DFT results

With HSE06-D3(BJ)//r²SCAN+rVV10, we obtain for the reaction O-H* + HfI4 → O-HfI3* + HI at a full inhibitor layer of bis(dimethylamino)dimethylsilane (bound by SiMe2(NMe2)2 + H* → SiC4H12N* + C2H7N; 2.1 per nm²) on a-SiO2 (4.1 OH/nm²) (slab cell with a surface area of 1.45 nm²) (remark: not checked against measurements; one patch of a glass that a learned potential made; the slab has a lower form) a transition-state energy relative to the separated reactants of -0.30 eV, an Ea from the adsorbed state of 0.64 eV, an increase in TS energy caused by the inhibitor, relative to the uninhibited surface, each at its best site of 0.63 eV, an energy of the adsorbed products relative to the separated reactants of -0.41 eV and a net reaction energy with reactants and products at infinite separation of -0.62 eV.